Calculated properties

| Formula | Symmetry | System | Method | Result |
|---|---|---|---|---|
| ordered HfSSe₀.₂₅Te₀.₇₅ | P3m1 | La(Hf) (next to 3 S and 3 Se), 1 of 12 replaced | r²SCAN+SOC | DOS within ~0.4 eV of E_F 0.200 states/eV per atom |
| Sr-Ir-Zn compound SrIr₂Zn | R3̄m | Vac(Zn)⁰, 32-site supercell | DFT (PBEsol) | DOS within ~0.4 eV of E_F 0.771 states/eV per atom |
| sodium platinum silicide (Na₃Pt₁₀Si₅) | R32 | - | r2SCAN meta-GGA | DOS within ~0.4 eV of E_F 0.333 states/eV per atom |
| Ni-Cu-Al compound Ni₂CuAl₃ | P4/mmm | Pd(Cu), 1 of 4 replaced | r2SCAN meta-GGA | DOS within ~0.4 eV of E_F 0.305 states/eV per atom |
| Co-Ni-Cu compound CoNi₃Cu₃ | R3m | Ag(Cu) (next to 9 Cu and 3 Ni), 16.7% Ag substitution | r2SCAN meta-GGA | DOS within ~0.4 eV of E_F 0.791 states/eV per atom; spin polarization around the Fermi energy -63.97 %; total magnetic moment per cell 8.073 Bohr magnetons; maximum local spin moment 1.985 Bohr magnetons |
| Rh-Ni-Zn compound Rh₂NiZn₄ | I4/mmm | Al(Zn), 1 of 16 replaced | r2SCAN meta-GGA | DOS within ~0.4 eV of E_F 0.230 states/eV per atom |
| C1 Hf2 Si1 | P6₃/mmc | Vac(Hf)⁰, 32-site supercell | HSE06 hybrid DFT | DOS within ~0.4 eV of E_F 0.245 states/eV per atom |
| Ta-Nb-Mo compound Ta₆NbMo | Cmmm | - | rev-vdW-DF2 | DOS within ~0.4 eV of E_F 1.253 states/eV per atom |